Computed values

Pu₂HCl₃ (C2/m)
functional: r²SCAN
Fermi-level density of states g(EF) in the presence of SOC: 0.84 per eV per atom

Zr₅Pt (P4/mmm)
functional: r²SCAN
Fermi-level density of states g(EF) in the presence of SOC: 1.08 per eV per atom
cohesive energy per atom with spin-orbit coupling (SOC): 5.86 eV atom⁻¹

LiBaTl₄ (Cmcm)
functional: r²SCAN
Fermi-level density of states g(EF) in the presence of SOC: 0.42 per eV per atom

Sc₄Ir₃Pd (P4/mmm)
functional: r²SCAN
Fermi-level density of states g(EF) in the presence of SOC: 0.41 per eV per atom

Pd₁₄PtZn (P4/mmm)
functional: r²SCAN
Fermi-level density of states g(EF) in the presence of SOC: 1.30 per eV per atom

La2Pt3InSi4 (P-4m2)
functional: r²SCAN
Fermi-level density of states g(EF) in the presence of SOC: 0.30 per eV per atom

Ca₂Rh₂ZnSn₃ (Cm)
functional: r²SCAN
Fermi-level density of states g(EF) in the presence of SOC: 0.43 per eV per atom

Ba₅Ga₃Al₂Sn (P-6m2)
functional: r²SCAN
Fermi-level density of states g(EF) in the presence of SOC: 0.41 per eV per atom

La6Sb3As2Te (C2/m)
functional: r2SCAN+rVV10
Fermi-level density of states g(EF) in the presence of SOC: 0.22 per eV per atom

Pd₅Sb₂Te₂ (C2/m)
functional: r²SCAN
Fermi-level density of states g(EF) in the presence of SOC: 0.42 per eV per atom

CaAu₂Zn₂ (I4/mmm)
functional: r²SCAN
Fermi-level density of states g(EF) in the presence of SOC: 0.39 per eV per atom

Zr₃Au₄Ga₂ (C2/m)
functional: r²SCAN
Fermi-level density of states g(EF) in the presence of SOC: 0.41 per eV per atom

BaAuGa (P-6m2)
functional: r²SCAN
Fermi-level density of states g(EF) in the presence of SOC: 0.47 per eV per atom

Ti₄Pt₃Cu₄ (Immm)
functional: r²SCAN
Fermi-level density of states g(EF) in the presence of SOC: 0.56 per eV per atom
cohesive energy per atom with spin-orbit coupling (SOC): 5.07 eV atom⁻¹

Ce₂AuS₄ (C2/m)
functional: r2SCAN+rVV10
Fermi-level density of states g(EF) in the presence of SOC: 1.08 per eV per atom

Au3Cd (Pm-3m)
functional: r²SCAN
Fermi-level density of states g(EF) in the presence of SOC: 0.30 per eV per atom